Calculated properties

amorphous In-Ga-Zn-O (In:Ga:Zn = 5:1:3), In atom (bonded to 5 O; to 6 O without the defect; 2.51 Å from the defect) at an O vacancy holding one H (charge +1; as H on metal; the missing O was bonded to 3 In and 1 Zn; nearest metals In at 2.0 Å, In at 2.4 Å, In at 2.5 Å, Zn at 2.9 Å and In at 3.4 Å) by HSE06 on r2SCAN geometries (remark: such values missed their lab check, which had only other elements; a learned potential made the glass; the structure isn't a minimum in HSE06) => quadrupole coupling C_Q of ¹¹⁵In -101 MHz
amorphous SiO2 with 4.1 OH per nm², carrying the product of O-H* + Mo(PhEt)2 → O-Mo(PhEt)(PhEt·H)*, reaction Mo(PhEt)(PhEt·H)* + H2 → Mo(PhEt·H)(H2)* + PhEt (with the co-reactant's H-H bond parted), 1.45 nm² cell by rev-vdW-DF2//r2SCAN+rVV10 (remark: not checked against measurements; a structure isn't fully relaxed; one patch of a glass that a learned potential made; the precursor's own reaction is doubtful; the slab has a lower form) => reaction energy (from the separated reactants to the separated products) 2.28 eV
m-Hf0.5Zr0.5O2 (011) slab in vacuum (P21/c, 8 cation layers), Hf and Zr in alternate planes, bare by HSE06 on r2SCAN+rVV10 geometries (remark: not checked against measurements; the k-mesh can miss a band edge) => electron affinity (from the bulk band edge, mean of both faces) 1.62 eV
amorphous-phase Y2O3, over 5 cells of 105 atoms by r2SCAN+rVV10 (remark: a learned potential made the glass) => density 5.09 g/cm³